DFT results

a constant relaxation time in r²SCAN with spin-orbit coupling run on Na2Hg2Te3 [R-3m, no. 166], temperature: 300, doping: 20 finished: Seebeck coefficient at 300 K and an electron concentration of 10²⁰ cm⁻³ in the constant relaxation time approximation = -24 uV/K, Seebeck coefficient at 300 K and a hole concentration of 10²⁰ cm⁻³ in the constant relaxation time approximation = 172 uV/K
a constant relaxation time in r²SCAN with spin-orbit coupling run on CdGa6GeAs8 [F-43m, no. 216], temperature: 300, doping: 20 finished: Seebeck coefficient at 300 K and an electron concentration of 10²⁰ cm⁻³ in the constant relaxation time approximation = -46 uV/K, Seebeck coefficient at 300 K and a hole concentration of 10²⁰ cm⁻³ in the constant relaxation time approximation = 66 uV/K